Simulation summary

We ran r2SCAN meta-GGA on the (10-11) surface of delta-AuSn (space group P63/mmc) and found that its γ_surf is 0.65 J m-2.
When stannite ZnCu2GeS4 (space group I-42m, #121) is calculated with r²SCAN+rVV10, the B_0 is 87 GPa.
We ran HSE06 hybrid DFT on MgBa2F6 (space group I4/mmm, #139) and found that its calculated bandgap energy is 9.00 eV.
We ran r²SCAN+U on Ca16Cr15O42(SO6) (space group P-1) and found that its mass per unit volume is 4.41 g/cm3 and its decomposition energy (negative if stable) is 86 meV atom⁻¹.
When Ga12Pt7Sr2 (space group P-6, #174) is calculated with r2SCAN meta-GGA, the shear modulus G is 41 GPa and the Young modulus is 111 GPa.
When ZnHgTe2 (space group P-4m2, #115) is calculated with r²SCAN+rVV10, the volume is 31.2 Å³ per atom.
We ran HSE06 hybrid DFT on HgCd3As2Br2 (space group Pmma) and found that its calculated lowest direct bandgap is 1.78 eV and its calculated band-gap energy (incl. SOC) is 1.78 eV.
When hawleyite (CdS) is calculated with HSE06 hybrid DFT, the calculated bandgap energy is 2.10 eV. Experiment gives CdS (F-43m) a band gap of 2.42 eV (sphalerite, 298 K).
We ran r2SCAN meta-GGA on a neutral Te monovacancy (V_{Te}) in Ge5Te6 (space group R-3m, #166) and found that its vacancy-induced change in total magnetic moment is 0.00 Bohr magnetons.
When a neutral N vacancy in HfTi4N4 (space group I4/m) is calculated with r2SCAN meta-GGA, the vacancy-induced change in total magnetic moment is 0.00 Bohr magnetons.
When ZnZrN2 (space group Pna21) is calculated with r2SCAN meta-GGA, the volume is 13.6 Å³ per atom.
We ran r²SCAN+rVV10 on the (102) surface of BeCdSn2As4 (space group I-42m) and found that its valence band maximum below the vacuum level is 5.21 eV.